Computed values

We ran the study of a defect (r²SCAN, against HSE06's band edges, with one trapped carrier's self-interaction removed) on Zr_P in wurtzite-derived Mg₂PN₃ and found that its mid-gap defect formation energy in the most favourable chemical-potential limit is 2.05 eV. We ran the study of a defect (r²SCAN, against HSE06's band edges) on Naᵢ in FeSi-type ruthenium monosilicide and found that its mid-gap defect formation energy in the most favourable chemical-potential limit is 6.98 eV and its ΔE_f of the interstitial (E_F at mid-gap, μ of the pure element) is 6.98 eV.